r²SCAN run on PtPd3Fe4 [I4/mmm], spins alternating (100) planes (remark: doubtful: it includes the strain energy of another functional's geometry) finished: relative energy vs. the run started from ferromagnetic order = 335.4 meV per Fe atom